Computed values

According to binary-encounter-Bethe (BEB) theory on Hartree-Fock orbitals with an ωB97M-V threshold, gaseous SiH2(iPr) (name: dihydrido(isopropyl)silicon) (remark: not checked against measurements) has a total electron impact ionisation cross-section at 8 eV of 0.0258 Å², a total electron impact ionisation cross-section at 10 eV of 0.397 Å², a total electron impact ionisation cross-section at 12 eV of 0.798 Å², a total electron impact ionisation cross-section at 15 eV of 1.98 Å², a total electron impact ionisation cross-section at 20 eV of 4.80 Å² and a total electron impact ionisation cross-section at 30 eV of 8.84 Å².